Simulation summary

Q: What does DFT-PBEsol give for P42/nmc tetragonal Hf0.5Zr0.5O2, Sc on 6.25% of cation sites, compensating O vacancies on 1.56% of O sites (clamped to the polar phase's (111) plane at -1% biaxial strain, in its own lowest orientation, one quasi-random Hf15Zr15Sc2O63 cell) (remark: not checked against measurements)?
A: The calculated band gap (counting any defect levels) is 4.04 eV.